DFT results

Mo_Al substitutional defect at the (101) symmetric [010]-tilt grain boundary in θ-CuAl₂, areal solute density 1/0.92 nm⁻² | PBEsol (remark: not checked against measurements; a lower structure of the clean boundary exists) | segregation energy from a substitutional site in bulk CuAl2 (negative if bound) (most stable site) -0.22 eV